Simulation summary

Li-Cu-Zn-In compound Li₃Cu₂ZnIn₂ (I4̄m2, no. 119) by DFT (r2SCAN) → net moment 0.00 μB per atom
SrMoO₃ (strontium molybdenum oxide) (P2₁/m, no. 11) by r2SCAN+U → density 5.99 g/cm³, energy above competing phases -38 meV/atom [lab value: SrMoO3 (perovskite, Pm-3m): density 6.12 g/cm³ (from unit-cell volume)]
TlPb₂Br₅ (thallium lead bromide) (I4/mcm, no. 140) by r2SCAN+rVV10 → net moment 0.00 μB per atom
Cl4 Hg1 N2 Ti2 (P2₁/c, no. 14) by r2SCAN+rVV10 → density 4.27 g/cm³, cohesive energy 4.35 eV/atom
Sc-Ir-Pt compound ScIrPt₂ (P4/mmm, no. 123) by DFT (r2SCAN) → density 16.86 g/cm³, energy above competing phases 32 meV/atom, cohesive energy 6.56 eV/atom, states at Fermi level 0.65 per eV per atom
Mn3Ru3GeAs2 (P-62m) by DFT (r2SCAN) → volume 14.7 Å³ per atom
Na₂Cu₄S₃ (sodium copper sulfide) (C2/m, no. 12) by hybrid DFT (HSE06) → calculated least direct gap 1.06 eV, density 4.36 g/cm³, energy above competing phases 10 meV/atom [lab value: density 4.45 g/cm³ (Ag4K2S3 type, single crystal, directly measured density)]
CdMnTe₂ (cadmium manganese telluride) (I4̄2d, no. 122) by r2SCAN+rVV10 → net moment 0.00 μB per atom